WAlS4 (Cmmm), +3.6% shear strain between [100] and [001]; HSE06; DOS within ~0.2 eV of EF 0.440 states/eV per atom; energy relative to the unstrained structure 5.369 meV per atom; shear stress 2.515 GPa
NbN (niobium nitride) (Pm-3m); LDA; DOS within ~0.2 eV of EF 0.798 states/eV per atom
Si3Ge2Sn (P3m1), -2.4% uniaxial strain along [0001]; PBEsol+SOC; DOS within ~0.2 eV of EF 0.078 states/eV per atom
SrCaCd2Sn2 (P3m1); BEEF-vdW; DOS within ~0.2 eV of EF 0.131 states/eV per atom
Ca2RhPt3 (R-3m), +6.75% shear strain between [1-100] and [0001]; PBEsol; DOS within ~0.2 eV of EF 0.427 states/eV per atom; energy relative to the unstrained structure 17.71 meV per atom; shear stress 4.675 GPa
MgIr₃ intermetallic (Imm2), 12 GPa; LDA; DOS within ~0.2 eV of EF 0.442 states/eV per atom; Fermi velocity averaged over the Fermi surface 5.808 10⁵ m/s
Zr₂Mo₃Ir intermetallic (R-3m), applied [11-20]–[1-100] shear of +1.5%; optB88-vdW; DOS within ~0.2 eV of EF 0.800 states/eV per atom; energy relative to the unstrained structure 0.774 meV per atom; shear stress 0.896 GPa
MoGeAs (P3212); r2SCAN; DOS within ~0.2 eV of EF 0.658 states/eV per atom
Ba₂Zn₂SnAs (barium zinc tin arsenide) (P-6m2), constrained to the Ba₂Au₂SnAs lattice; HSE06; DOS within ~0.2 eV of EF 0.589 states/eV per atom
PtNiSe₄ (platinum nickel selenide) (P2/m); HSE06+D3(BJ); DOS within ~0.2 eV of EF 0.279 states/eV per atom
ordered Mo₀.₅W₀.₅Ge₂ (Cmmm), 6 GPa; r2SCAN; DOS within ~0.2 eV of EF 0.163 states/eV per atom
ScTiO (scandium titanium oxide) (P4/nmm); r2SCAN; DOS within ~0.2 eV of EF 0.714 states/eV per atom
HfZrMoNi intermetallic (P4mm); vdW-DF2; DOS within ~0.2 eV of EF 0.855 states/eV per atom; Fermi velocity averaged over the Fermi surface 3.324 10⁵ m/s
Ti2VGe2Si4 (C222); HSE06; DOS within ~0.2 eV of EF 0.263 states/eV per atom
Cu₃AsSe₃S (R3m), 1 GPa; HSE12s; DOS within ~0.2 eV of EF 0.111 states/eV per atom
Co₂Zn₂Ge (cobalt zinc germanide) (P-3m1); HISS; DOS within ~0.2 eV of EF 0.339 states/eV per atom